Simulation summary

Crystal	Case	Method	Remark	Result
bare m-HfO2(-111) surface	N atom (bonded to H and 2 C, and to Hf of the surface) of intact adsorbed HNMe2, adsorption density 0.76 nm⁻²	r2SCAN+rVV10	-	N–H bond length 1.02 Å; N–C bond length 1.47 Å; interatomic distance of the N-Hf bond (adsorbate to substrate) 2.37 Å; height h above the top non-H atom of the adsorbate-free slab 1.2 Å
non-crystalline SiO2 bearing 4.1 surface OH groups per nm²	reaction O-H* + O-Nb(OEt)4* → (O)2Nb(OEt)3* + EtOH (later ligand exchange; following O-H* + Nb(OEt)5 → O-Nb(OEt)4* + EtOH; the grafted Nb is bonded to one O and one OH of the surface), 1.45 nm² supercell	transition-state theory on RPBE//r2SCAN+rVV10	r2SCAN+rVV10 missed its lab check on barriers; one patch of a glass that a learned potential made	common logarithm of the barrier-crossing rate coefficient in s⁻¹ at 100 °C 8.6; common logarithm of the barrier-crossing rate coefficient in s⁻¹ at 200 °C 9.4; common logarithm of the barrier-crossing rate coefficient in s⁻¹ at 300 °C 9.9; common logarithm of the barrier-crossing rate coefficient in s⁻¹ at 400 °C 10.2